First-principles data

amorphous SiO2 surface with 4.1 OH groups per nm², band of the C-C stretch of CH3 bonded to C (mixed with the rock of CH3 bonded to C; one mode per cell) at the reacting site before the step O-H* + O-Ru(EtCp)* → (O)2Ru* + EtCpH (earlier: Ru(EtCp)(dmpd) binds at O-H and loses dmpd as Hdmpd; dmpd = 2,4-dimethylpentadienyl), 1.5 nm² cell by PBEsol (remark: one small patch, and a learned potential made the glass) -> average length of the bonds undergoing the stretching vibration 1.522 Å